Computed values

Mn1 O6 Sn2 [Pbcn, no. 60], (2 1 1) surface plane | DFT (r2SCAN) | surface formation energy 1.59 J/m^2
O2 Sr1 Y2 [I4/mmm, no. 139] | DFT (PBEsol) | bulk elastic modulus 40 GPa
Bi2 C4 O6 [C2/m, no. 12] | DFT (r2SCAN) | bulk elastic modulus 39 GPa
Ag1 As1 In2 Te2 [I-4m2, no. 119], temperature: 300 | hybrid DFT (HSE06) | κ<sub>L</sub> along c at 300 K (HSE06, phonon BTE) 1.69 W/m·K